r²SCAN gives Bi2WO6 (Pca21) a static dielectric constant of 41.2. Measurements on it find a static permittivity of 60 (russellite, 298 K). r2SCANh gives ZrSiO4 (I4_1/amd) a static dielectric constant of 12.0. Experiment gives it a static permittivity of 12 (zircon, ceramic, approximate value). r2SCANh predicts that AgScS2 (R3m) has a static dielectric constant of 17.3. r2SCAN+rVV10, with HSE06's ε∞ gives Ca4MnTe5 (I-4) a static dielectric constant of 6.4.